Simulation summary

Formula & Case & Theory & Remark & Minimum Si–Si bond length [Å] & max. Si-Si bond distance [Å] & Si–O(ads) bond length [Å] \\
\hline
bare Si(100), with buckled dimers (p(2×2)) & surface Si atom (bonded to 3 Si, and to O of the adsorbate; 0.4 Å below the adsorbate-free surface's top heavy atom) beside reacted Mo(CO)6 (split into C5MoO5 (on Si) and CO (on Si)), coverage 0.85 per nm² & r2SCAN+rVV10 & other products may be lower & 2.36 & 2.42 & 1.91 \\